Simulation summary

r²SCAN gives Al$_3$GaLa$_2$ in P$\bar{6}$m2, hexagonal a shear modulus of 51 GPa and a Young's modulus of 122 GPa.

r2SCAN+U+rVV10 predicts that CuGa2Si4O12 in C2 has a shear modulus of 29 GPa and a Young's modulus of 76 GPa.